1. O-doped GaAlAs2 (P-4m2, 1.56% of As sites substituted, 3.4×10²⁰ cm⁻³), ordered alloy, periodic array of neutral dopants, at the undoped r2SCAN lattice, site symmetry mm2, no spin-orbit coupling: LAK on r2SCAN geometries (remark: not checked against measurements; another form is close in energy, and other methods may prefer it) O contribution to the conduction band minimum 0.2 %, minority-minus-majority spin splitting of the conduction band minimum (CBM) -0.025 eV